First-principles data

HSE06 ΔSCF predicts that a Si atom (bonded to 1 H at 1.80 Å and 4 C at 1.89 to 1.93 Å; bonded to the added H; 5.3 Å into the 4H-SiC from the interface) at interstitial H (charge -1; 6.8 Å into the 4H-SiC from the interface) in a stack of SiO₂/4H-SiC(112̄0) system with nitrogen incorporation (remark: atoms' shifts narrowly missed their lab check; one small model of the interface; the frozen core made Si's shifts 12% too large in test molecules) has a Si 2p core-level shift relative to the same atom in the defect-free structure of -0.56 eV.
HSE06 ΔSCF gives a Si atom (bonded to 4 Si at 2.36 to 2.38 Å; 5.6 Å from the defect's centre; 1.7 Å into the Si from the Si/SiO2 interface at the channel's upper face) at interstitial H (charge 0; spin moment 1 μB; 1.4 Å into the amorphous SiO2 from the Si/SiO2 interface at the channel's upper face) in a stack of HfO₂ on SiO₂/Si(001) (remark: atoms' shifts narrowly missed their lab check; one small model of the interface; the mean of any spin-split line; the frozen core made Si's shifts 12% too large in test molecules) a Si 2p core-level shift relative to the mean binding energy inside defect-free Si of -0.06 eV.